gas-phase dissociative ionization e⁻ + ZnMe2(NMe3) → ZnMe(NMe3)⁺ + CH3 + 2 e⁻ by PBE0-D3(BJ)//ωB97X-D3(BJ) (remark: not checked against measurements) → thermochemical threshold Eth(0 K) 7.76 eV
amorphous HfO2 film surface with an areal OH density of 6.7/nm², inhibitor layer of (dimethylamino)trimethylsilane (bound by SiMe3(NMe2) + H* → SiC3H9* + C2H7N), A = 1.19 nm² per cell by HSE06-D3(BJ)//r2SCAN+rVV10 (remark: r2SCAN+rVV10 missed its lab check on layers' densities and losses; one patch of a glass that a learned potential made; sensitive to the site) → reaction energy per additional molecule on increasing the coverage from 0 to 0.8 nm⁻² -1.08 eV, reaction energy per additional molecule on increasing the coverage from 0.8 to 1.7 nm⁻² -1.20 eV, reaction energy per additional molecule on increasing the coverage from 1.7 to 2.5 nm⁻² -0.88 eV, reaction energy per additional molecule on increasing the coverage from 2.5 to 3.3 nm⁻² -0.58 eV
amorphous In-Ga-Zn oxide (In:Ga:Zn = 1:4:1), O atom (bonded to 3 Ga; 2.79 Å from the defect) at an O vacancy (charge 0; the missing O was bonded to 3 Ga; nearest metals Ga at 1.4 Å, Ga at 1.6 Å, Ga at 2.1 Å, Ga at 2.8 Å and Ga at 3.4 Å) by HSE06 on r2SCAN geometries (remark: such values missed their lab check; a learned potential made the glass) → ¹⁷O quadrupolar coupling constant C_Q 6.23 MHz
otherwise H-terminated Si(110), band of the Si-H stretch of SiH bonded to three Si (one mode per cell) at the reacting site before the step SbH3(g) → SbH2* + H* (at two bonded surface atoms (bare Si and bare Si)), in-plane cell area of 1.3 nm² by PBEsol → harmonic vibrational frequency 2091 cm^-1
NO/Ru(10-11) adsorption system by RPBE//rev-vdW-DF2 (remark: the same calculation in rev-vdW-DF2 missed its lab check) → adsorption energy ΔE_ads (exothermic negative) -2.15 eV, formation energy relative to NH3(g), H2O(g) and H2(g) 1.94 eV
cadmium-doped ZrO2 in the polar Pca2_1 phase, Cd on 6.25% of cation sites with compensating V_O on 3.12% of O sites, σ = 0, one Zr30Cd2O62 SQS supercell, coherent polarization reversal with polar/spacer layer exchange by r²SCAN (remark: the same calculation in r2SCAN+rVV10 missed its lab check; real films switch at far lower fields) → intrinsic Ec from the steepest slope of the path (forward) 8.1 MV/cm, intrinsic coercive field for backward switching, from the steepest slope of the energy path 3.1 MV/cm
one additional O atom incorporated in an amorphous TaC matrix, one cell, most stable site, distances to neighboring Ta atoms 2.03, 2.12, 2.12 and 2.36 Å, without ZPE correction by PBEsol on rescaled r2SCAN geometries (remark: not checked against measurements; a learned potential made the glass) → ΔE_sol per atom from triplet O2(g) at the lowest-energy site -3.61 eV
CH2 adsorbed on the N-terminated (10-11) surface of ε-TaN by rev-vdW-DF2 → net Bader charge of the adsorbate -0.91 e, adsorption-induced work function change at a coverage of one adsorbate per 1.12 nm² -0.08 eV, highest unscaled harmonic adsorbate frequency ω_max 3016 cm^-1
missing silicon atom near the interface of pseudomorphic Si0.5Ge0.5 on Si(001), 2.1 Å deep in Si0.5Ge0.5 from interface 1, site coordinated by 2 Ge and 2 Si by HSE06 (remark: one site in one model) → net spin moment, q = 0 0.00 Bohr magnetons, min. Si-Ge distance across vacancy (charge state 0) 2.89 Å
MoCl3/Mo(111) adsorption system by RPBE//rev-vdW-DF2 (remark: the same calculation in rev-vdW-DF2 missed its lab check on binding energies; some starts fell apart, so it may be short-lived) → harmonic Gibbs free energy of adsorption at 10 Pa and 200 °C -4.19 eV, harmonic Gibbs free energy of adsorption at 10 Pa and 300 °C -3.91 eV, harmonic Gibbs free energy of adsorption at 10 Pa and 400 °C -3.62 eV
cubic intermetallic IrAl (Pm-3m, #221), copper dopant on an iridium site by LAK + defect scattering theory (remark: not checked against measurements; spin-orbit coupling would change it) → dilute-limit defect resistivity per at.% 5.06 μΩ cm per at.%
W (Im-3m), Al on W's site next to a vacancy of W, in the lowest form on its migration path by PBEsol (remark: this method missed its lab check) → lowest eigenvalue of the elastic dipole tensor (positive for lattice expansion) -15.5 eV, median of the three elastic dipole tensor eigenvalues (positive when the crystal tends to expand) -11.6 eV, P1 (elastic dipole principal values ordered P1 ≥ P2 ≥ P3, positive for dilatation of the crystal) -11.6 eV